Calculated properties

[r²SCAN+rVV10] FeMnTi2 (Fm-3m), V_{Ti}[0] defect, 32 atoms/cell (remark: doubtful): DOS near E_F (about ±0.4 eV) = 0.671 states/eV per atom, spin polarization ratio near the Fermi energy = -13.81 %, M_tot per cell = 16.12 μ_B, highest spin magnetic moment among all atomic sites = 3.160 μ_B
[r²SCAN+SOC] SnGa3Au4Ba2 (P-4m2), V_{Ba}[0] defect, 30-atom supercell, referenced to the pure elements (remark: doubtful: it includes the strain energy of another functional's geometry): energy of formation = 3.49 eV
[OFR2] PdGeTe (P213), neutral Ge-on-Pd antisite, 24-atom cell, from the pure elements (remark: doubtful: it includes the strain energy of another functional's geometry): energy of formation = 1.29 eV
[PET-OMat-S (machine-learned potential)] Ru8Ni (I4/mmm): V/N = 13.5 Å^3/atom
[r²SCAN+D3(BJ)] PtSn2S6 (C2/m), Br_{S} defect (next to 1 Pt and 2 Sn), 1/18 substitution: ΔE_sub = 0.56 eV
[r²SCAN+D3(BJ)-ATM] InCuTe2 (I-42d), Zr_{In} defect, 1/10 substitution: M_tot per cell = 1 μ_B, highest spin magnetic moment among all atomic sites = 0.595 μ_B
[r²SCAN+rVV10] Ni2CaO5 (Pmmn): DOS near E_F (about ±0.4 eV) = 0.237 states/eV per atom, spin polarization ratio near the Fermi energy = 26.06 %, highest spin magnetic moment among all atomic sites = 0.843 μ_B
[DSH] CaAl2O4 (P21/m), Re substituting for Al (site 1 of 2), 1 in 8 (remark: doubtful): theoretical widest DOS gap near the Fermi level E_F = 4.286 eV
[r²SCAN+rVV10] CdCu2GeS3Se (Cm), (010)-oriented surface, slab thickness = 11.7 Å: conduction band minimum below the vacuum level = 4.51 eV
[DFT-r2SCAN] wakefieldite (VYO4), As_{V} defect, 1/8 substitution: a = 7.121 angstrom, c = 6.287 angstrom, average distance from the dopant site to its 4 nearest neighbors = 1.687 angstrom, atomic volume change ΔΩ/Ω_0 = -0.181 %
[DFT-PBEsol] Nb2TaC2 (R-3m), vanadium replacing niobium, 1/14 substitution: ΔE_sub = 0.30 eV
[r²SCAN+rVV10] Sn2CaTe3 (P-3m1), (10-10)-oriented surface, slab thickness = 7.7 Å: conduction band minimum below the vacuum level = 4.26 eV